PdAuAl4 (R-3m), at 2.5 GPa by DFT (PBE) → volume 17.6 Å³ per atom
Cr3Co4CuO12 (Im-3) by PBE+U → volume 9.3 Å³ per atom
Cd4SSe2Te (P3m1), ε_biax = -2% in the (0001) plane by PET-OMAD-S (machine-learned potential) → volume 28.1 Å³ per atom
PdAu4Ag (P-6m2), pressure: 3 GPa by EAM (force field) → volume 16.5 Å³ per atom